harmonic transition-state theory on optB88-vdW//rev-vdW-DF2 predicts that CHC(O)O* → CO$_{2}$* + CH* on Rh(211) (remark: the same calculation in rev-vdW-DF2 missed its lab check on barriers) has a log10 k$_{fwd}$ (s⁻¹) at 200 °C of 5.2, a log10 k$_{fwd}$ (s⁻¹) at 300 °C of 6.6, a log10 k$_{fwd}$ (s⁻¹) at 400 °C of 7.6 and a log10 of the reverse rate constant in s⁻¹ at 300 °C, per site at unit coverages of 1.4.

DFT (LDA) gives monoclinic (P21/c) HfO2 with uncompensated vacancies on 1.56% of the O sites (clamped to the polar phase's (111) plane at 0% biaxial strain, in its own lowest orientation, Hf32O63 cell) (remark: not checked against measurements; the monoclinic phase is strongly distorted) a relative energy (polar Pca2_1 film = 0) of 62.4 meV per formula unit.

BEEF-vdW on rescaled rev-vdW-DF2 geometries predicts that one O atom filling a monovacancy 4.6 Å beneath the Ru(10$\bar{1}$0) surface (O relaxes off the site) (remark: the same calculation in rev-vdW-DF2 missed its lab check on pure metals) has an E$_{f}$(O_Ru) referenced to H$_{2}$O(g) − H$_{2}$(g) and solid Ru of 3.80 eV.

PBEsol ΔSCF on r2SCAN geometries predicts that an O atom (bonded to 2 Hf at 1.97 to 2.10 Å and 1 Ti at 2.08 Å; 3.0 Å from the defect's centre; 2.0 Å into the monoclinic HfO2(010) from the electrode's outer plane) at interstitial F (2.0 Å into the monoclinic HfO2(010) from the electrode's outer plane) in a stack of monoclinic HfO2(010) between TiN(001) electrodes (remark: atoms' shifts narrowly missed their lab check; one small model of the interface; the stack has a lower, rebuilt form; includes a wider rearrangement of the stack; atoms move off their sites) has an O 1s chemical shift relative to the same atom in the absence of the defect of -0.74 eV, an initial-state term of ΔE$_{B}$(O 1s) relative to the same atom in the defect-free model of -0.69 eV and a final-state relaxation contribution to the O 1s BE shift vs. the same atom with no defect of -0.05 eV.

optB88-vdW//rev-vdW-DF2 gives atomic H adsorbed on Si/Ti-terminated C54-TiSi2(131) (axes a < b < c) (remark: the same calculation in rev-vdW-DF2 missed its lab check) a ΔE$_{f}$ (vs. H$_{2}$(g)) of -0.22 eV.

DFT-r2SCAN predicts that an O atom (bonded to 1 In, 2 Ga and 1 Zn; 2.57 Å from the defect) at interstitial H (charge -1; as H on metal; nearest metals Zn at 1.6 Å, Zn at 1.7 Å, Ga at 2.5 Å, Ga at 2.8 Å and In at 3.5 Å) in amorphous InGaZnO$_{4}$ (remark: such values missed their lab check; a learned potential made the glass; usually not the lowest form at this charge; includes a lasting rearrangement of the glass) has a ¹⁷O quadrupole coupling constant (C_Q) of 2.64 MHz and an electric field gradient asymmetry parameter of 0.43.

PBE0-D3(BJ)//ωB97X-D3(BJ) predicts that the process e⁻ + Fe(OAc)$_{2}$ → Fe(OAc) + OAc⁻ (dissociative attachment, gas phase) (remark: not checked against measurements; a ground state's spin is unsure) has a thermochemical threshold E$_{th}$(0 K) of 1.66 eV.

DFT (LDA) predicts that rock salt-type AlN:Cr (4.17% of cations) (stress-free, one quasi-random Al46Cr2N48 cell) (remark: not checked against measurements) has an a-axis lattice constant of 4.015 Å.

B2GP-PLYP-D3(BJ)//ωB97X-D3(BJ) gives the RuO(OH)$_{2}$ + O⁻ channel of DEA to gaseous RuO$_{2}$(OH)$_{2}$ (remark: not checked against measurements; a ground state's spin is unsure) a thermochemical threshold E$_{th}$(0 K) of 3.26 eV.

harmonic transition-state theory on optB88-vdW//rev-vdW-DF2 predicts that the reaction CNH* → NH* + C* on Si-terminated ZrSi2(021) (axes c < a < b) (remark: the same calculation in rev-vdW-DF2 missed its lab check on barriers) has a log10 k$_{fwd}$ (s⁻¹) at 200 °C of 5.0, a log10 k$_{fwd}$ (s⁻¹) at 300 °C of 6.4, a log10 k$_{fwd}$ (s⁻¹) at 400 °C of 7.4 and a log10 of the reverse rate constant in s⁻¹ at 300 °C, per site at unit coverages of -7.3.

DFT-r2SCAN gives As-substituted Si$_{3}$Ge (P-4m2, 6.25% of Ge atoms replaced, dopant density 7.5×10²⁰ cm⁻³) (ordered alloy, periodic array of neutral dopants, at the undoped r2SCAN lattice, no spin-orbit coupling) (remark: not checked against measurements) a free-electron density normalized to the dopant density (n/N$_{dop}$) of 1.

r2SCAN-D4//ωB97X-D3(BJ) gives the electron-induced dipolar dissociation of gaseous C$_{2}$F$_{5}$CH$_{2}$OH into F⁻ and rearranged CF$_{3}$CFCH$_{2}$OH⁺ (parent molecule: 2,2,3,3,3-pentafluoro-1-propanol) (remark: not checked against measurements) a thermochemical threshold E$_{th}$(0 K) of 9.96 eV.

RPBE on rescaled r2SCAN geometries gives Cl at a vacancy trap on the Au sublattice of cubic Al$_{2}$Au (Fm$\bar{3}$m) (remark: not checked against measurements; it has a very soft mode at the vacancy, so its vibrations are rough) a base-10 logarithm of the number of vacancies per host atom needed to bind half of the chlorine atoms at 100 °C of -32.3, a base-10 logarithm of the number of vacancies per host atom needed to bind half of the chlorine atoms at 400 °C of -18.3 and a base-10 logarithm of the number of vacancies per host atom needed to bind half of the chlorine atoms at 800 °C of -11.7.

HSE06 on r2SCAN geometries gives an O atom (bonded to 2 In, 1 Ga and 1 Zn; 3.52 Å from the defect) at an O vacancy holding one H (charge -1; as H on metal; the missing O was bonded to 2 In and 2 Zn; nearest metals Zn at 1.6 Å, In at 1.9 Å, Zn at 2.3 Å, In at 2.8 Å and Zn at 3.5 Å) in amorphous In-Ga-Zn oxide (In:Ga:Zn = 1:1:2) (remark: such values missed their lab check; a learned potential made the glass; metals trap two of the electrons, and in HSE06 such forms are almost never as stable as charge +1) a ¹⁷O quadrupole coupling constant (C_Q) of 2.25 MHz.

ωB97M-V//PBE0-D3(BJ) gives gaseous TeBr (remark: spin-orbit coupling is treated only roughly) a ground-state spin multiplicity of 2.

B2GP-PLYP-D3(BJ)//ωB97X-D3(BJ) gives the gas-phase dissociative ionization e⁻ + Se(NMe2) → Se + NMe2⁺ + 2 e⁻ (remark: not checked against measurements; a ground state's spin is unsure; the ion is taken intact, though it has a lower isomer) a thermochemical threshold E$_{th}$(0 K) of 11.30 eV.

ωB97X-D3(BJ) predicts that gaseous HOF (name: hypofluorous acid) has a harm. freq. (mode 1/3, ascending) of 1045 cm-1, a harm. freq. (mode 2/3, ascending) of 1435 cm-1 and a harm. freq. (mode 3/3, ascending) of 3773 cm-1.

scalar-relativistic CCSD(T) gives an isolated neutral C–Zr atom pair (lowest electronic state found, relative to the separate atoms) (remark: not checked against measurements) an interatomic potential at 0.125 Å of 11120.4 eV, an interatomic potential at 0.15 Å of 8024.1 eV, an interatomic potential at 0.2 Å of 4683.3 eV, an interatomic potential at 0.25 Å of 3039.7 eV, an interatomic potential at 0.3 Å of 2035.5 eV and an interatomic potential at 0.35 Å of 1394.1 eV.

r2SCAN+rVV10 predicts that the reaction 1/2 Br2(g) → Br(surface) on aluminum (110) surface, bare before adsorption, with 2.2 × 10¹⁴ Br atoms/cm² adsorbed (0.90 nm² cell) (remark: this method missed its lab check) has an average reaction energy from zero to this coverage of -2.19 eV and a mean reaction energy between 1.1 nm⁻² and this coverage of -2.18 eV.

r2SCAN+rVV10 predicts that the band of the rock of CH3 bonded to N (mixed with the rock of CH3 bonded to C; the lower in wavenumber of 2 such; 5 modes per cell) at the reacting site after the step N-H* + Hf(NEtMe)4 → N-Hf(NEtMe)3* + HNEtMe on (0001) face of beta-Si$_{3}$N$_{4}$ carrying 6.0 NH$_{2}$ sites and 6.0 NH sites per nm² (1.5 nm² cell) (remark: not checked against measurements; the product may have lower forms) has an IR intensity per cell from the dynamic dipole normal to the surface of 1.9 km/mol.

optB88-vdW//rev-vdW-DF2 gives an adlayer of NO on Ni(111) (0.85 nm² cell) (remark: not checked against measurements; lies above a mixture of thinner and denser layers in rev-vdW-DF2) an integral adsorption energy per adsorbate at 10.6 nm⁻² (negative if bound) of -2.39 eV.

DFT-PBEsol gives orthorhombic Ga$_{8}$Ag$_{3}$Y$_{3}$ (Immm) (r2SCAN structure, axes a < b < c) an average Fermi velocity of 5.81 ×10⁵ m/s.

r2SCAN-D4//ωB97X-D3(BJ) predicts that the reactant complex of the gas-phase silylation NbF5 + SiH2Cl2 → Nb(SiHCl2)F4 + HF (singlet) (remark: not checked against measurements) has a H$_{rel}$ (298 K, separated reactants as zero) of -23.1 kJ/mol.

scalar-relativistic r2SCAN gives an isolated neutral S–Ar atom pair (lowest electronic state found, spin-unrestricted) a N↑ − N↓ at 1.6 Å separation of 0.00, a N↑ − N↓ at 1.8 Å separation of 0.00, a N↑ − N↓ at 2 Å separation of 0.00, a N↑ − N↓ at 2.2 Å separation of 0.00, a N↑ − N↓ at 2.4 Å separation of 2 and a N↑ − N↓ at 2.6 Å separation of 2.